At the r2SCAN level, IrAl3 (P63/mmc) (at 600 K) (remark: metallic, and in good metals electrons carry most of the heat; by r2SCAN, their part is 28 W/(m K) at 300 K; the lattice part leaves out scattering by electrons, so may be too high) shows an a-axis phonon thermal conductivity κ<sub>ph</sub> of 2.6 W/(m·K), a lattice contribution to the b-axis thermal conductivity of 2.6 W/(m·K) and a lattice thermal conductivity along the c axis of 2.7 W/(m·K).
According to r2SCAN, Bi<sub>2</sub>Pt<sub>4</sub>Ti<sub>3</sub>Sb<sub>2</sub> (I-42m) (evaluated at temperature T = 300 K) has a lattice thermal conductivity of 9.7 W/(m·K), a κ<sub>lat</sub> without phonon-isotope scattering of 9.8 W/(m·K), a lattice thermal conductivity κ<sub>L</sub> for 100 nm grains of 4.2 W/(m·K), a phonon thermal diffusivity D<sub>ph</sub> of 5.5 mm²/s, a constant-volume heat capacity of 1.78 MJ/(m³ K) and an anharmonic linewidth/frequency (heat-capacity-weighted, %) of 0.45.